VSe2 in #194, fixed VS2 cell
functional: rVV10
magnetic moment: 0.26 μ_B/atom